1. 1L-MoS2 after adsorption of 8.6 O/nm², surface area of 1.40 nm² per cell: r2SCAN+rVV10 (remark: a rebuilt layer, which a real surface needn't reach; from a provisional projection) mean ICOHP of the intact Mo–S back bonds before modification, for surface Mo bonded to 1 O of the added atoms -3.46 eV, average Mo-S back-bond ICOHP after surface modification (unbroken bonds, surface Mo with 1 added O) -3.58 eV